First-principles data

Within r2SCAN+rVV10 on rev-vdW-DF2 geometries, an ordered monolayer of the sulfonic acid C18H38O3S (R-SO3H → RSO3* + ½ H2, R = octadecyl) on adsorbate-free Cu(100) surface (grafting density 4.51 molecules/nm², 2 per simulation cell) (remark: this kind of calculation missed its lab check; such changes were mostly too negative) is found to have a change in work function on coating of -1.20 eV.

An ordered monolayer of the phosphonic acid C11H23O3P (R-PO(OH)2 → RPO3H* + ½ H2, R = undec-10-enyl) on bare Co(0001) (3.81 molecules per nm², 1 per cell) was studied in BEEF-vdW on rev-vdW-DF2 geometries (remark: this kind of calculation missed its lab check; such changes were mostly too negative), where its change in work function on coating equals -1.14 eV.

Within optB88-vdW on rev-vdW-DF2 geometries, an ordered monolayer of the thiol C18H38S (R-SH → RS* + H*, R = octadecyl, H* on a surface anion) on bare rutile TiO2(110) (grafting density 2.61 molecules/nm², 1 per simulation cell) (remark: this kind of calculation missed its lab check; sensitive to the slab's thickness; such changes were mostly too negative) is found to have a change in work function on coating (the step in the vacuum level, with no band bending) of -0.73 eV.

An ordered monolayer of the phosphonic acid C6H7O3P (R-PO(OH)2 → RPO3* + H2, R = phenyl) on adsorbate-free Ru(0001) surface (grafting density 3.17 molecules/nm², 1 per simulation cell) was studied in rev-vdW-DF2 (remark: this kind of calculation missed its lab check; such changes were mostly too negative), where its change in work function on coating equals -1.27 eV.

An ordered monolayer of the alcohol C12H26O (R-OH → RO* + H*, R = dodecyl, H* on a surface anion) on bare monoclinic HfO2(-111) (4.58 molecules per nm², 2 per cell) was studied in optB88-vdW on rev-vdW-DF2 geometries (remark: this kind of calculation missed its lab check; such changes were mostly too negative; protons moved, so the layer isn't quite the equation's product), where its change in work function on coating (the step in the vacuum level, with no band bending) equals -1.66 eV.

An ordered monolayer of the carboxylic acid C13H10O2 (R-COOH → RCOO* + ½ H2, R = biphenyl-4-yl) on bare W(110) (4.04 molecules per nm², 2 per cell) was studied in r2SCAN+rVV10 on rev-vdW-DF2 geometries (remark: this kind of calculation missed its lab check; such changes were mostly too negative), where its change in work function on coating equals -2.04 eV.

An ordered monolayer of the thiol C8H18S (R-SH → RS* + ½ H2, R = octyl) on adsorbate-free Pt(111) surface (grafting density 5 molecules/nm², 1 per simulation cell) was studied in BEEF-vdW on rev-vdW-DF2 geometries (remark: this kind of calculation missed its lab check; such changes were mostly too negative), where its change in work function on coating equals -2.19 eV.

Within optB88-vdW on rev-vdW-DF2 geometries, an ordered monolayer of the thiol C18H38S (R-SH → RS* + H*, R = octadecyl, H* on a surface anion) on bare monoclinic WO3(001) (3.69 molecules per nm², 2 per cell) (remark: this kind of calculation missed its lab check; such changes were mostly too negative; protons moved, so the layer isn't quite the equation's product) is found to have a change in work function on coating (the step in the vacuum level, with no band bending) of -1.84 eV.

Within optB88-vdW on rev-vdW-DF2 geometries, an ordered monolayer of the sulfonic acid C18H38O3S (R-SO3H → RSO3* + H*, R = octadecyl, H* on a surface anion) on bare (0001) surface of α-Al2O3 (grafting density 3.41 molecules/nm², 2 per simulation cell) (remark: this kind of calculation missed its lab check; such changes were mostly too negative) is found to have a change in work function on coating (the step in the vacuum level, with no band bending) of -0.12 eV.

An ordered monolayer of the thiol C6H6S (R-SH → RS* + ½ H2, R = phenyl) on adsorbate-free Ag(111) surface (grafting density 4.63 molecules/nm², 2 per simulation cell) was studied in rev-vdW-DF2 (remark: this kind of calculation missed its lab check; without the metal adatoms that real thiolates bind; such changes were mostly too negative), where its change in work function on coating equals -0.83 eV.

An ordered monolayer of the phosphonic acid C18H39O3P (R-PO(OH)2 → RPO3* + H2, R = octadecyl) on adsorbate-free Mo(110) surface (grafting density 3.58 molecules/nm², 1 per simulation cell) was studied in optB88-vdW on rev-vdW-DF2 geometries (remark: this kind of calculation missed its lab check; such changes were mostly too negative; noisy by about 0.05 eV), where its change in work function on coating equals -1.81 eV.

Within BEEF-vdW on rev-vdW-DF2 geometries, an ordered monolayer of the silanetriol C12H28O3Si (O-H* + R-Si(OH)3 → O-Si(OH)2R* + H2O, R = dodecyl) on OH-terminated α-cristobalite SiO2(101) (single silanols, 4.9 nm⁻²) (grafting density 4.9 molecules/nm², 2 per simulation cell) (remark: this kind of calculation missed its lab check; such changes were mostly too negative; the silanes aren't cross-linked) is found to have a change in work function on coating (the step in the vacuum level, with no band bending) of -0.10 eV.

An ordered monolayer of the thiol C10H5F17S (R-SH → RS* + H*, R = 1H,1H,2H,2H-perfluorodecyl, H* on a surface anion) on bare (111)-oriented Cu2O surface (grafting density 3.23 molecules/nm², 1 per simulation cell) was studied in optB88-vdW on rev-vdW-DF2 geometries (remark: this kind of calculation missed its lab check; such changes were mostly too negative; a non-stoichiometric surface may be more stable; includes a rearrangement of the surface), where its change in work function on coating (the step in the vacuum level, with no band bending) equals -0.55 eV.

Within BEEF-vdW on rev-vdW-DF2 geometries, an ordered monolayer of the thiol C2H6S (R-SH → RS* + ½ H2, R = ethyl) on adsorbate-free Au(111) surface (grafting density 4.58 molecules/nm², 1 per simulation cell) (remark: this kind of calculation missed its lab check; without the metal adatoms that real thiolates bind; such changes were mostly too negative; without the herringbone reconstruction) is found to have a change in work function on coating of -1.25 eV.

Within r2SCAN+rVV10 on rev-vdW-DF2 geometries, an ordered monolayer of the phosphonic acid C4H11O3P (R-PO(OH)2 → RPO3* + H2, R = butyl) on bare (100)-oriented TiN surface (grafting density 3.74 molecules/nm², 1 per simulation cell) (remark: this kind of calculation missed its lab check; such changes were mostly too negative) is found to have a change in work function on coating of 0.82 eV.

An ordered monolayer of the phosphonic acid C12H27O3P (R-PO(OH)2 → RPO3H* + H*, R = dodecyl, H* on a surface anion) on bare wurtzite ZnO(10-10) (grafting density 3.98 molecules/nm², 2 per simulation cell) was studied in rev-vdW-DF2 (remark: this kind of calculation missed its lab check; such changes were mostly too negative; a proton has passed between the heads, so the equation gives their average form), where its change in work function on coating (the step in the vacuum level, with no band bending) equals -0.11 eV.